Simulation summary

We ran GGA-PBEsol on a two-dimensional structure of Sb<sub>2</sub>SeTe<sub>2</sub> (remark: doubtful) and found that its ionization potential is 5.47 eV.
We ran PBE+SOC on a two-dimensional structure of ZrTiSe<sub>4</sub> and found that its work function is 5.32 eV.
Experimentally, unstrained Fe0.5Ni0.5 (alloy, Fm-3m) has an ordered moment of 2.6 μB (for Fe, neutron diffraction and magnetometry). When tetrataenite (NiFe) (+3% uniaxial strain along [001]) is calculated with r²SCAN, the density of states within about 0.2 eV of the Fermi level is 0.597 states/eV per atom, the mean Fermi velocity is 5.161 10⁵ m/s, the spin polarisation near the Fermi level is -51.65 %, the largest spin moment on one atom is 2.901 μB, the energy relative to the unstrained cell is 4.898 meV/atom and the uniaxial stress, positive in tension is 5.404 GPa.
When Hf<sub>3</sub>Zr<sub>2</sub>S<sub>10</sub> (C2/m) (+2% uniaxial strain along [010], other dimensions held) is calculated with GGA-PBE, the calculated band gap is 0.85 eV.